First-principles data

orthorhombic ordered Sn₀.₅Si₀.₅O₂ (Cmmm), +2% biaxial strain in the (001) plane; HSE06@PBE; calculated smallest direct gap 3.705 eV
orthorhombic GeO₄Zr (Cmmm); GW (G0W0@PBE); calculated smallest direct gap 3.021 eV